Computed values

La$_{2}$Ni$_{4}$AgSi$_{3}$ (P$\bar{4}$m2) | r2SCAN | shear modulus 39.3 GPa | Young's modulus 107 GPa | Poisson ratio 0.36 | density 7.00 g/cm³ | hydrostatic bulk modulus 125 GPa | universal anisotropy index 0.68
Nb$_{2}$MnNi$_{3}$ (P6$_{3}$/mmc) | r2SCAN | shear modulus 104 GPa | Young's modulus 265 GPa | Poisson ratio 0.27 | density 8.72 g/cm³ | hydrostatic bulk modulus 196 GPa | universal anisotropy index 0.06
CaTi$_{2}$O$_{4}$ (Cmcm) | r²SCAN+U | shear modulus 97.7 GPa | Young's modulus 247 GPa | Poisson ratio 0.27 | density 4.28 g/cm³ | hydrostatic bulk modulus 176 GPa | universal anisotropy index 0.24
UPtGa (P$\bar{6}$2m) | r2SCAN | shear modulus 50.7 GPa | Young's modulus 134 GPa | Poisson ratio 0.32 | density 14 g/cm³ | hydrostatic bulk modulus 123 GPa | universal anisotropy index 0.22
Sr4ZnGa (P4/mmm) | r²SCAN+rVV10 | shear modulus 14.3 GPa | Young's modulus 35.0 GPa | Poisson ratio 0.22 | density 3.66 g/cm³ | hydrostatic bulk modulus 21.0 GPa | universal anisotropy index 0.14
Ni$_{3}$SiB (C2/m) | r2SCAN | shear modulus 72.7 GPa | Young's modulus 196 GPa | Poisson ratio 0.35 | density 7.28 g/cm³ | hydrostatic bulk modulus 208 GPa | universal anisotropy index 0.89
FeSeS (P21/c) | r2SCAN | shear modulus 116 GPa | Young's modulus 272 GPa | Poisson ratio 0.17 | density 6.18 g/cm³ | hydrostatic bulk modulus 138 GPa | universal anisotropy index 0.21
Ca2AuN (Cmcm) | r2SCAN | shear modulus 33.7 GPa | Young's modulus 86.2 GPa | Poisson ratio 0.28 | density 6.15 g/cm³ | hydrostatic bulk modulus 65.1 GPa | universal anisotropy index 0.38
Sr$_{12}$Mn$_{6}$O$_{23}$ (P$\bar{1}$) | r²SCAN+U | shear modulus 76.5 GPa | Young's modulus 191 GPa | Poisson ratio 0.25 | density 5.34 g/cm³ | hydrostatic bulk modulus 126 GPa | universal anisotropy index 0.04
TiTaNb6 (Amm2) | r2SCAN | shear modulus 33.9 GPa | Young's modulus 95.3 GPa | Poisson ratio 0.41 | density 9.11 g/cm³ | hydrostatic bulk modulus 168 GPa | universal anisotropy index 0.93
BaCu$_{3}$As$_{3}$ (Pm$\bar{3}$n) | r2SCAN | shear modulus 16.1 GPa | Young's modulus 44.9 GPa | Poisson ratio 0.40 | density 6.19 g/cm³ | hydrostatic bulk modulus 74.3 GPa | universal anisotropy index 0.74
Ba$_{3}$Mn$_{2}$TaO$_{9}$ (C2/m) | r²SCAN+U | shear modulus 100 GPa | Young's modulus 247 GPa | Poisson ratio 0.23 | density 7.28 g/cm³ | hydrostatic bulk modulus 151 GPa | universal anisotropy index 0.33
AgGa$_{2}$ (P$\bar{3}$m1) | r2SCAN | shear modulus 25.2 GPa | Young's modulus 68.2 GPa | Poisson ratio 0.36 | density 7.97 g/cm³ | hydrostatic bulk modulus 76.4 GPa | universal anisotropy index 1.9
Ca$_{2}$LaAg$_{2}$Ge$_{2}$ (R$\bar{3}$m) | r2SCAN | shear modulus 35.3 GPa | Young's modulus 85.3 GPa | Poisson ratio 0.21 | density 5.63 g/cm³ | hydrostatic bulk modulus 42.1 GPa | universal anisotropy index 0.92
V$_{2}$W$_{2}$Mo$_{3}$ (C2/m) | r2SCAN | shear modulus 110 GPa | Young's modulus 289 GPa | Poisson ratio 0.32 | density 12 g/cm³ | hydrostatic bulk modulus 265 GPa | universal anisotropy index 0.33
Zr$_{4}$Cr (I4/m) | r2SCAN | shear modulus 24.8 GPa | Young's modulus 67.7 GPa | Poisson ratio 0.37 | density 6.38 g/cm³ | hydrostatic bulk modulus 84.3 GPa | universal anisotropy index 4.3
Fe$_{2}$Co$_{4}$GaSi (R$\bar{3}$m) | r2SCAN | shear modulus 117 GPa | Young's modulus 298 GPa | Poisson ratio 0.28 | density 8.28 g/cm³ | hydrostatic bulk modulus 222 GPa | universal anisotropy index 0.68
Fe$_{3}$Pd$_{2}$Pt (Cmmm) | r2SCAN | shear modulus 79.1 GPa | Young's modulus 209 GPa | Poisson ratio 0.32 | density 11.6 g/cm³ | hydrostatic bulk modulus 192 GPa | universal anisotropy index 0.94
C$_{18}$H$_{10}$N$_{4}$O$_{4}$Zn (P$\bar{1}$) | r²SCAN+rVV10 | shear modulus 6.6 GPa | Young's modulus 18.0 GPa | Poisson ratio 0.37 | density 1.86 g/cm³ | hydrostatic bulk modulus 20.3 GPa | universal anisotropy index 11
Sr$_{3}$Si$_{2}$As$_{4}$ (C2/c) | r²SCAN+rVV10 | shear modulus 33.0 GPa | Young's modulus 80.6 GPa | Poisson ratio 0.22 | density 4.27 g/cm³ | hydrostatic bulk modulus 48.3 GPa | universal anisotropy index 0.59
C$_{4}$H$_{7}$CdIN$_{2}$OS$_{2}$ (P2$_{1}$/c) | r²SCAN+rVV10 | shear modulus 6.7 GPa | Young's modulus 17.4 GPa | Poisson ratio 0.30 | density 2.69 g/cm³ | hydrostatic bulk modulus 14.1 GPa | universal anisotropy index 0.18
CaY$_{2}$O$_{4}$ (Fd$\bar{3}$m) | r2SCAN | shear modulus 49.5 GPa | Young's modulus 131 GPa | Poisson ratio 0.32 | density 4.23 g/cm³ | hydrostatic bulk modulus 120 GPa | universal anisotropy index 0.43
NiRh$_{4}$CuIn$_{2}$ (P4/mmm) | r2SCAN | shear modulus 64.1 GPa | Young's modulus 173 GPa | Poisson ratio 0.35 | density 10.9 g/cm³ | hydrostatic bulk modulus 189 GPa | universal anisotropy index 1.8
BaSrGa (I4mm) | r²SCAN+rVV10 | shear modulus 12.0 GPa | Young's modulus 29.6 GPa | Poisson ratio 0.23 | density 4.12 g/cm³ | hydrostatic bulk modulus 17.9 GPa | universal anisotropy index 0.53